1. WCl5 on clean Ir(111), coverage 0.98 per nm², intact: rev-vdW-DF2 shortest W_ads–Ir_surf bond distance 2.47 Å